Computed values

A Ga atom (neighbours O at 1.95, 1.97, 2.05, 2.07 and 2.07 Å; H at 1.70 Å; nearest metal Ga at 3.02 Å; 1.7 Å from the defect) at interstitial H (charge -1; as H on metal; nearest metals Ga at 1.7 Å, Zn at 1.8 Å, Ga at 2.9 Å, Zn at 2.9 Å and Ga at 3.2 Å) in non-crystalline InGaZnO4 was studied in r²SCAN (remark: not checked against measurements; a learned potential made the glass; usually not the lowest form at this charge; without the cell's charged background, about 0.2 eV higher per unit of positive charge; with the core hole its sign may differ), where its Ga 1s XPS binding energy shift (initial-state approximation) referenced to the mean of all Ga sites in the defect-free film equals -0.09 eV and its initial-state gallium 1s core-electron binding energy minus that of the same atom without the defect equals -0.20 eV.